Simulation summary

Crystal & Space group & System & Functional & Result \\
\hline
CrB-type ScSi & Cmcm, No. 63 & ε_biax = +3% in the (100) plane & DFT (LDA) & density of states within about 0.2 eV of the Fermi level 0.621 states/eV per atom; mean Fermi velocity 3.766 10⁵ m/s \\
Sc4GeTe3 & Pm-3m, No. 221 & ε_biax = +2% in the (001) plane & DFT (LDA) & density of states within about 0.2 eV of the Fermi level 0.451 states/eV per atom; energy relative to the unstrained cell 10.71 meV/atom; mean in-plane stress, positive in tension 3.742 GPa \\
ScPt2Zn2 & P4/mmm & on the lattice of LaPt2Zn2 & optPBE-vdW & density of states within about 0.2 eV of the Fermi level 0.569 states/eV per atom \\
Ru7IrNi2 & P3m1, No. 156 & - & DFT-HSE06 & density of states within about 0.2 eV of the Fermi level 0.669 states/eV per atom \\
B2 CoGa & - & at a pressure of 20 GPa & DFT-r2SCAN & density of states within about 0.2 eV of the Fermi level 0.534 states/eV per atom; mean Fermi velocity 2.928 10⁵ m/s \\
HfGe2 & Cmcm, No. 63 & ε_[001] = +2%, uniaxial & DFT-PBEsol & density of states within about 0.2 eV of the Fermi level 0.284 states/eV per atom; energy relative to the unstrained cell 3.528 meV/atom; uniaxial stress, positive in tension 3.217 GPa \\
Gd2C & R-3m, No. 166 & - & DFT-PBEsol & density of states within about 0.2 eV of the Fermi level 0.680 states/eV per atom; mean Fermi velocity 2.829 10⁵ m/s; spin polarisation near the Fermi level 1.89 %; shear modulus (Hill average) 24.23 GPa; Young's modulus (Hill average) 62.85 GPa; elastic constant C11 132.0 GPa \\
SnCd2S2Se & I4mm & - & DFT-r2SCAN & density of states within about 0.2 eV of the Fermi level 0.115 states/eV per atom \\